Simulation summary

Formula; Space group; Method; Remark; Result
Fe3Co2Pd; Cmmm, no. 65; PBE; -; heat of formation 0.02 eV/atom
InGa3PSb3; R3m, no. 160; r²SCAN; doubtful: it includes the strain energy of another functional's geometry; heat of formation -0.24 eV/atom
ZrSi3O8; P2/m, no. 10; MACE-MPA-0 (machine-learned potential); -; cell volume per atom 9.2 Å³/atom
rock-salt NbC; Fm-3m; PBE; -; "density of electronic states g(E) within roughly 0.2 eV on either side of the Fermi level 0.361 states/eV per atom; Fermi velocity averaged over the Fermi surface 8.155 10⁵ m/s"